Computed values

Within DFT-r2SCAN, polar orthorhombic (Pca21) Hf0.5Zr0.5O2 with Sr on 6.25% of the cation sites and compensating vacancies on 3.12% of the O sites (0 GPa, Hf15Zr15Sr2O62 quasirandom supercell, single configuration) (remark: not checked against measurements) is found to have a Hill bulk modulus of 193 GPa and a Hill shear modulus of 95 GPa.
the dissociation of an isolated SiF3O molecule into SiF3 and O⁻ upon capture of a free electron was studied in CCSD(T)//ωB97X-D3(BJ) (remark: not checked against measurements), where its thermochemical threshold energy at 0 K equals 3.55 eV.
a V_O filled by two H in amorphous In-Ga-Zn-O, In:Ga:Zn = 1:3:6 was studied in DD-PBE0 (remark: a learned potential made the glass; not checked against measurements), where its standard deviation over sites of the transition level (+2/0) equals 0.17 eV and its standard deviation over sites of the transition level (+2/0, after any downhill hop at each charge) equals 0.15 eV.
Within PW6B95-D3(BJ)//ωB97X-D3(BJ), the gas-phase abstraction Pt(CH3)2(cod) + CH3 → Pt(CH2)(CH3)(cod) + CH4 (cod: 1,5-cyclooctadiene) (remark: the same calculation in ωB97M-V missed its lab check on activation energies) is found to have an activation enthalpy at 298 K (from separated reactants, doublet path) of 32.7 kJ/mol.
Within r2SCAN+rVV10 on rescaled rev-vdW-DF2 geometries, substitutional Ag at the Ni site 4.2 Å below the Al/Ni-terminated NiAl(110) surface (remark: the same calculation in rev-vdW-DF2 missed its lab check on pure metals) is found to have a substitution energy (Ag taken from solid Ag, Ni returned to ferromagnetic solid Ni) of 1.86 eV.
Within transition-state theory on r2SCAN+rVV10, the reaction Ru(tmm)(CO)3 → Ru(tmm)(CO)2* + CO* (Ru(tmm)(CO)3 = tricarbonyl(trimethylenemethane)ruthenium) at a full inhibitor layer of trimethoxy(propyl)silane (bound by Si(nPr)(OMe)3 → SiC5H13O2* + CH2O* + ½ H2; 2.0 per nm²) on clean (110) facet of Mo (supercell area 1.54 nm², p_gas = 10 Pa) (remark: not checked against measurements; from a constrained structure, not a true saddle; the inhibitors move aside, over an unknown barrier; the product can fall back, so it assumes a further step that takes 1 s; the top may be a constrained point on the way into the layer; with estimated vibrations) is found to have a log10 of the net rate per site in s⁻¹, ignoring competing reactions (150 °C) of -5.2, a log10 of the net rate per site in s⁻¹, ignoring competing reactions (250 °C) of -4.8 and a log10 of the net rate per site in s⁻¹, ignoring competing reactions (350 °C) of -5.5.
Within ωB97M-V//ωB97X-D3(BJ), the reaction SeHF(g) + e⁻ → SeH⁻(g) + F(g) (remark: not checked against measurements) is found to have a thermochemical threshold energy at 0 K of 1.19 eV.
Within ωB97M-V/SMD//B3LYP-D4, Ge-Si hydrolysis aided by H2NCH2CH2NH2 (aqueous, SiGe modeled as the cluster Ge(SiH3)(OH)2-SiH3) (extra explicit waters: 3, etchant: 1 M, mechanism: associative) (remark: this method missed its lab check; in ωB97M-V/SMD it lies below a neighboring minimum, so is no barrier from that side) is found to have a Gibbs energy of the first transition state relative to the separated reactants (Ge-O forms and H transfer, 25 °C) of 39.7 kJ/mol.
the rupture of the Si–N linkage upon NH2O⁻ attack on Si(NHSiH3)3–NH2 (a molecular model of silicon nitride) in aqueous media (extra explicit waters: 3, etchant: 1 M, mechanism: associative) was studied in r2SCAN-D4/SMD//B3LYP-D4 (remark: this method missed its lab check), where its Gibbs energy of the third intermediate relative to the separated reactants (adduct, 25 °C) equals 37.5 kJ/mol, its Gibbs energy of the fourth transition state relative to the separated reactants (Si-N breaks, 25 °C) equals 39.7 kJ/mol and its Gibbs energy of the product complex relative to the separated reactants (25 °C) equals -33.0 kJ/mol.
Within HISS, holes self-trapped as a peroxide in the +2 charge state in amorphous indium zinc oxide (In:Zn atomic ratio 2:1) (on atoms within a few Å of an O site at the top of the valence band, originally bonded to Zn at 1.90 Å, Zn at 1.91 Å, Zn at 1.98 Å, Zn at 2.11 Å, Fermi level at the conduction band minimum, against the perfect film) (remark: a learned potential made the glass; not checked against measurements, and a related check on crystals missed; one site in one model) is found to have a formation energy (charge +2) of 3.43 eV.
the aqueous cleavage of the Sc-O bond of Sc(OH)2(H2O)-OSc(OH)2(H2O) (a cluster model of Sc2O3) by HF with H3O⁺ (3 further explicit waters, etchant at 1 mol/L, its parts already together, a path on which the metal first binds the new group) was studied in ωB97M-V/C-PCM//B3LYP-D4 (remark: this method missed its lab check; includes the metal's uptake of water; the metal may hold too few waters; forms with a further bridge, which can be much lower, were left out), where its Gibbs energy of the reactant complex relative to the separated reactants (25 °C) equals -172.0 kJ/mol, its Gibbs energy of the first transition state relative to the separated reactants (Sc-F forms, 25 °C) equals -126.5 kJ/mol, its Gibbs energy of the intermediate relative to the separated reactants (with the bond whole and a new group other than water on the metal, 25 °C) equals -216.0 kJ/mol, its Gibbs energy of the second transition state relative to the separated reactants (Sc-O breaks, 25 °C) equals -144.9 kJ/mol and its Gibbs energy of the product complex relative to the separated reactants (25 °C) equals -159.2 kJ/mol.
Within HSE06-D3(BJ)//r2SCAN+rVV10, the reaction Zr(OCH3)3* + F* + Si(CH3)3(OCH3)(g) → Zr(OCH3)4* + SiF(CH3)3(g) at a top Zr atom (originally bonded to 6 F) on β-ZrF4 (100) surface (cell area 1.54 nm²) (remark: not checked against measurements; a state may be metastable) is found to have a reaction energy of the ligand's uptake of -0.04 eV.